First-principles data

Crystal & System & Functional & Remark & Result \\
\hline
corundum (Al2O3) & Y dopant on an Al site next to a La dopant on an Al site (Y_{Al}–La_{Al}), charge +1, spin 1/2, about C1 symmetry, nucleus: Al with 6 O at 1.84 to 1.97 Å, 1.87 Å from the atom with the most spin & HSE06 hybrid DFT & the isotropic part lacks core polarization & isotropic ²⁷Al hyperfine coupling a -10.6 MHz; axial ²⁷Al hyperfine coupling b (A∥ = a + 2b) 0.70 MHz \\
(100) surface of β-ZrF4 & ligand transfer F* + BCl3 → Cl* + BFCl2, which hands Cl to a top Zr atom (originally bonded to 6 F; already with 1 Cl in place of as many F), simulation cell with a 1.54 nm² cross-section parallel to the surface & r2SCAN+rVV10 & - & length of the new Cl-Zr bond in the product 2.33 Å \\
interstitial Ni in amorphous ZrO2 & defect charge +1, energetically preferred site of each cell, arithmetic mean over cells & r2SCAN meta-GGA & a learned potential made the glass & Bader charge of Ni 0.79 e; net spin moment 1 μB \\
reaction Rh(C2H4)2(acac)* → Rh(CH3C(O)CHC(CH2)O)(C2H4)2* + H* on Rh(111) precovered with 1.3 acac per nm² & 1.57 nm² cell, acac: acetylacetonate & harmonic transition-state theory on r2SCAN+rVV10//rev-vdW-DF2 & the same calculation in rev-vdW-DF2 missed its lab check on clean surfaces' barriers; the slab's lower magnetic state isn't used; may be too fast, as any rise to the separated fragments isn't counted & log10 of the forward rate constant in s⁻¹ (200 °C) 8.9; log10 of the forward rate constant in s⁻¹ (300 °C) 9.6; log10 of the forward rate constant in s⁻¹ (400 °C) 10.1 \\
silyl-transfer reaction NiCl2 + SiH2Cl2 → Ni(SiHCl2)Cl + HCl in the gas phase & - & PW6B95-D3(BJ)//ωB97X-D3(BJ) & not checked against measurements & activation enthalpy at 298 K (from separated reactants, triplet path) 98.4 kJ/mol \\
a-InGaZnO (In:Ga:Zn = 5:1:3) & In atom (neighbours O at 2.07, 2.13, 2.14, 2.16 and 2.26 Å; nearest metal Zn at 3.09 Å; 3.61 Å from the defect) at interstitial H (charge +1; as a hydroxyl; nearest metals In at 2.5 Å, In at 2.6 Å, Zn at 2.6 Å, In at 2.7 Å and Zn at 2.7 Å) & r2SCAN meta-GGA & such values missed their lab check, which had only other elements; a learned potential made the glass & quadrupole coupling C_Q of ¹¹⁵In 270 MHz; field-gradient asymmetry η 0.78 \\
α-cristobalite SiO2(101) surface with 4.9 single silanol groups per nm² & band of the Si-O stretch of OH bonded to Si (2 modes per cell) at the reacting site after the step Hf-O-H* + GaMe3 → Hf-O-GaMe2* + CH4 (earlier: HfCl4 binds at O-H and loses Cl as HCl, then H2O replaces the grafted group's Cl with OH, releasing HCl (three times)), cell covering 1.6 square nanometres & DFT (PBEsol) & the product may have lower forms & mean length of the stretching bonds 1.622 Å \\
non-crystalline TiSi2O6 & one CH4 molecule & PBE0-D3(BJ) on r2SCAN+rVV10 geometries & not checked against measurements; a learned potential made the glass; in some cells a lower path may be missing, or counted from a lower form of the glass & barrier to diffusion (highest point of the easiest path through the glass, relative to the lowest site, median over 5 cells) 1.96 eV \\
reaction Co(CO)3(NO)(g) + Si2Cl6(g) + 4 H2(g) → CoSi2(s) + 3 CO(g) + 1/2 N2(g) + 6 HCl(g) + H2O(g) & - & r2SCAN+rVV10//rev-vdW-DF2 & this method missed its lab check, putting depositions too far uphill & electronic reaction energy 3.45 eV; reaction free energy with each gas at 1 bar (200 °C) 0.29 eV; reaction free energy with each gas at 1 bar (300 °C) -0.36 eV; reaction free energy with each gas at 1 bar (400 °C) -1.00 eV \\
Si32P4O74 model of phosphosilicate glass with one phosphorus atom per eight silicon atoms & reaction P=O + H2 → P(H)-OH of one molecule with one P=O bond, r(P=O) = 1.45 Å, one bond chosen for a low product energy, attacked PO_4, double-bonded OP_1 & transition-state theory on r2SCAN+rVV10 & not checked against measurements; the glass is a bond-switching model; other bonds change too; the highest of 2 saddles; rough, as the saddle's unstable mode wasn't resolved; a higher saddle may lie on the way; no tunnelling or back reaction & log10 of the prefactor in s⁻¹ (including the zero-point term, 900 °C) 9.8 \\
clean monoclinic HfO2(-111) surface & surface Hf atom (bonded to 6 O, and to C of the adsorbate; 0.8 Å below the adsorbate-free surface's top heavy atom) beside intact adsorbed AlMe3, coverage = 0.76/nm2 & HSE06 ΔSCF on r2SCAN+rVV10 geometries & its lab check passed, but had no case like this; its calibration, in a metal, may not carry over; less sure for a transition metal in a compound & core-level Hf 4f7/2 binding energy (from the vacuum level of the adsorbate-free surface, calibrated to one measured line) 21.58 eV \\
wurtzite AlN co-doped with Zn (12.5% of cation sites) and Ge (12.5% of cation sites) & unstressed, one Al36Zn6Ge6N48 SQS, +P to −P along the lowest unconstrained path located, 48 f.u. switched & r2SCAN+rVV10 & - & volume per cation site (at the transition state) 21.71 Å³; c/a ratio (at the transition state) 1.626; calculated band gap (at the transition state) 2.4 eV \\